Calculated properties

At the r2SCAN with HSE06 band edges level, a substitutional Fe impurity at the Zr site in lakargiite (calcium zirconate) shows an unpaired electron count at charge +2 of 4, an unpaired electron count at charge +1 of 3, an unpaired electron count at charge 0 of 4, an unpaired electron count at charge -1 of 5 and an unpaired electron count at charge -2 of 4.

At the r2SCAN+rVV10 with HSE06 band edges level, a substitutional Ba impurity at the K site in potassium gold selenide (KAuSe) [Cmcm] shows an unpaired electron count at charge +1 of 0.00, an unpaired electron count at charge 0 of 1 and an unpaired electron count at charge -1 of 0.00.

At the r2SCAN with HSE06 band edges level, a substitutional W impurity at the Ta site in silver tantalate [R-3c] (remark: further charges may be stable) shows an unpaired electron count at charge +1 of 0.00, an unpaired electron count at charge 0 of 1 and an unpaired electron count at charge -2 of 3.

According to r2SCAN with HSE06 band edges, a substitutional Be impurity at the B site in tetragonal lithium metaborate has an unpaired electron count at charge +1 of 0.00, an unpaired electron count at charge 0 of 1 and an unpaired electron count at charge -1 of 0.00.